Calculated properties

Calculations on Pt2AgAu [P2/m] (+2% biaxial (001) strain at constant perpendicular cell length) with SOGGA yield a calculated band gap of 0.00 eV.
Calculations on FeMn [Pm-3m] with HSE12 yield a calculated band gap of 0.00 eV.
With DD-PBE0, we obtain for MgHN [Ama2] a calculated band gap of 4.71 eV.
In the lab, ZnSe0.5Te0.5 (alloy, F-43m) shows a band gap of 2.3 eV. With HSE06, we obtain for Zn2SeTe [P3m1] a calculated band gap of 1.50 eV.
With HISS, we obtain for Ag3NbS2TeSe [Cm] ((001)-plane biaxial strain: -2%) a calculated band gap of 2.27 eV.
Calculations on In3P2Bi [I-4m2] (using the In3P2Sb cell parameters) with r²SCAN yield a calculated band gap of 0.00 eV.
Experimentally, unstrained CdTe (zincblende, F-43m) has a band gap of 1.4 eV. With r²SCANh, we obtain for cinnabar CdTe ((10-10)-plane biaxial strain: -1.2%) a calculated band gap of 1.18 eV.
In experiments on As2S5 (amorphous), the optical gap is 2.2 eV (optical absorption edge). Calculations on As2S5 [Fdd2] with r²SCAN0 yield a calculated band gap of 3.94 eV.
Calculations on Cu2InGaS4 [I-4] (applied [001]–[110] shear of +1.8%) with HSE06 yield a calculated band gap of 1.69 eV.
Calculations on SrAg5 [F-43m] (on the lattice of LaAg5) with mBEEF yield a calculated band gap of 0.00 eV.
Calculations on Mg4HgTe5 [R3m] with HSE06 yield a calculated band gap of 1.54 eV.
With evGW0@r²SCAN, we obtain for Na2Ag3Br5 [C2/m] a calculated band gap of 3.32 eV.
With DD-r²SCANH, we obtain for RaMgAsH [P3m1] a calculated band gap of 2.99 eV.
Calculations on In3Ga3Sb2P4 [Cm] with HSE12 yield a calculated band gap of 1.01 eV.
Calculations on AgSb [P21/m] with HISS yield a calculated band gap of 0.00 eV.
Calculations on CsH2N [Cm] with DD-PBE0 yield a calculated band gap of 4.90 eV.